{"compound": "Ba₅SiO₄Br₆(110) surface", "space_group": "C2/c", "system": "terminated by a half layer of Br, with Br and Ba beneath", "method": "r2SCAN+rVV10", "surface relaxation Δz of the outer Br atoms (relative to the slab center, outward positive) [Å]": -0.04}